amorphous Si3N4 film surface with NH2 and NH site densities of 4.3 and 4.3 nm⁻², respectively, benzaldehyde adsorbed, 1.16 nm² supercell | transition-state theory on r2SCAN+rVV10 (remark: not checked against measurements; one patch of a glass that a learned potential made; the slab has a lower form) | molecular desorption activation energy from the local Arrhenius slope at 250 °C 0.71 eV | log10 of the pre-exponential factor for molecular desorption in s⁻¹ at 250 °C 17.2 | log10(k_des/s⁻¹) for molecular desorption at 150 °C 8.7 | log10(k_des/s⁻¹) for molecular desorption at 250 °C 10.3 | log10(k_des/s⁻¹) for molecular desorption at 350 °C 11.4 | log10(k_des/s⁻¹) for molecular desorption at 450 °C 12.2
bare tungsten(110), bis(ethylbenzene)molybdenum adsorbed on a full inhibitor layer of trimethoxy(propyl)silane (bound by Si(nPr)(OMe)3 → SiC5H13O2* + CH2O* + ½ H2; 2.0 per nm²), less one molecule per cell,, 1.48 nm² supercell | transition-state theory on r2SCAN+rVV10 (remark: not checked against measurements; the reference layer relaxed to a lower form; with estimated vibrations) | molecular desorption activation energy from the local Arrhenius slope at 250 °C 1.99 eV | log10 of the pre-exponential factor for molecular desorption in s⁻¹ at 250 °C 19.9 | log10(k_des/s⁻¹) for molecular desorption at 150 °C -3.9 | log10(k_des/s⁻¹) for molecular desorption at 250 °C 0.7 | log10(k_des/s⁻¹) for molecular desorption at 350 °C 3.8
amorphous SiO2 with 4.1 OH per nm², triethylaluminium adsorbed on a full inhibitor layer of (dimethylamino)trimethylsilane (bound by SiMe3(NMe2) + H* → SiC3H9* + C2H7N; 2.8 per nm²), 1.45 nm² cell | transition-state theory on rev-vdW-DF2//r2SCAN+rVV10 (remark: not checked against measurements; one patch of a glass that a learned potential made; the slab has a lower form; with estimated vibrations) | molecular desorption activation energy from the local Arrhenius slope at 250 °C 0.47 eV | log10(k_des/s⁻¹) for molecular desorption at 150 °C 11.8 | log10(k_des/s⁻¹) for molecular desorption at 250 °C 13.0
a-HfO2 slab with 6.7 surface OH per nm², acetylacetone (enol) adsorbed, 1.19 nm² supercell | transition-state theory on HSE06-D3(BJ)//r2SCAN+rVV10 (remark: not checked against measurements; one patch of a glass that a learned potential made) | molecular desorption activation energy from the local Arrhenius slope at 250 °C 1.33 eV | log10(k_des/s⁻¹) for molecular desorption at 150 °C 2.2 | log10(k_des/s⁻¹) for molecular desorption at 250 °C 5.2 | log10(k_des/s⁻¹) for molecular desorption at 350 °C 7.2 | log10(k_des/s⁻¹) for molecular desorption at 450 °C 8.7
bare Ru(0001), (1-ethyl-1,4-cyclohexadiene)(ethylbenzene)ruthenium adsorbed on a full inhibitor layer of butylphosphonic acid (bound by BuPO3H2 → PC4H10O3* + ½ H2; 5.7 per nm²), less one molecule per cell,, 1.57 nm² cell | transition-state theory on optB88-vdW//r2SCAN+rVV10 (remark: not checked against measurements; the reference layer relaxed to a lower form; with estimated vibrations) | molecular desorption activation energy from the local Arrhenius slope at 250 °C 0.89 eV | log10(k_des/s⁻¹) for molecular desorption at 150 °C 8.4 | log10(k_des/s⁻¹) for molecular desorption at 250 °C 10.5 | log10(k_des/s⁻¹) for molecular desorption at 350 °C 11.8
a-Al2O3 slab with 7.2 surface OH per nm², 1,2,4-triazole adsorbed, 1.11 nm² supercell | transition-state theory on rev-vdW-DF2//r2SCAN+rVV10 (remark: not checked against measurements; includes a surface proton's move; one patch of a glass that a learned potential made; the slab has a lower form) | molecular desorption activation energy from the local Arrhenius slope at 250 °C 1.34 eV | log10(k_des/s⁻¹) for molecular desorption at 150 °C 1.9 | log10(k_des/s⁻¹) for molecular desorption at 250 °C 5.0 | log10(k_des/s⁻¹) for molecular desorption at 350 °C 7.0 | log10(k_des/s⁻¹) for molecular desorption at 450 °C 8.5